Al2PAs in Pmn21
functional: WC
calculated band gap: 1.29 eV

AcZn2VN4 in I-42m
functional: MN15
calculated band gap: 4.11 eV